DFT results

[r²SCAN+rVV10] MgCd2As2 (space group P42/nmc), (101) facet: ionisation energy = 4.40 eV
[r²SCAN] GaAsO4 (space group P21/c), (011) surface: ionisation energy = 8.26 eV
[r²SCAN+rVV10] 3C-silicon carbide, (110) facet: ionisation energy = 5.70 eV; vs experimental value: SiC (cubic, F-43m): ionisation energy 7 eV (photoemission threshold)
[r²SCAN] Cd4Se3S (space group Pmn21), (010) surface: ionisation energy = 5.96 eV
[r²SCAN] minium (red lead), (110) facet: ionisation energy = 5.22 eV
[r²SCAN] ZnBe2Se3 (space group Imm2), (010) facet: ionisation energy = 6.16 eV
[r²SCAN] SrMo2O7 (space group C2/c), (110) facet: ionisation energy = 8.04 eV
[r²SCAN] fluorite-type radium fluoride, (111) facet: ionisation energy = 7.35 eV
[r²SCAN] sulvanite-type copper tantalum sulfide (space group P-43m), (100) facet: ionisation energy = 4.77 eV
[r²SCAN] half-Heusler ScNiBi, (110) facet, spin polarization neglected: ionisation energy = 3.79 eV
[r²SCAN+rVV10] K2PdP2 (space group Cmcm), (110) facet: ionisation energy = 1.78 eV
[r²SCAN] MgZr(BO3)2 (space group R-3), (01-12) surface: ionisation energy = 8.04 eV
[r²SCAN+rVV10] BiGeTe3 (space group P-31m), (0001) surface: ionisation energy = 5.25 eV
[r²SCAN] ordered CsTa0.4Nb0.6O2F2 (space group Pc), (010) facet: ionisation energy = 4.22 eV
[r²SCAN+rVV10] AlTa2O6 (space group P42/mnm), (110) facet: ionisation energy = 4.58 eV
[r²SCAN] LaAsO4 (lanthanum arsenate) (space group I41/amd), (100) facet: ionisation energy = 7.43 eV
[r²SCAN] ZnB4Se3 (space group P-43m), (100) facet: ionisation energy = 4.90 eV
[r²SCAN+U] Tl3Ni4InO14 (space group R-3m), (10-14) surface, no spin: ionisation energy = 5.24 eV
[r²SCAN] BaTiSi2O7 (space group P4bm), (100) facet: ionisation energy = 6.27 eV
[r²SCAN] Mg2Cd2InAsSe4 (space group R3m), (11-20) facet: ionisation energy = 5.72 eV
[r²SCAN+D4] anorpiment (arsenic trisulfide), (001) facet: ionisation energy = 5.79 eV
[r²SCAN+rVV10] BiInTe2 (space group R-3m), (0001) facet: ionisation energy = 4.28 eV
[r²SCAN+rVV10] Hg3Mo8Se16 (space group R-3m), (0001) facet: ionisation energy = 5.37 eV
[r²SCAN] Cu2B2TeSe3 (space group P21), (100) surface: ionisation energy = 4.99 eV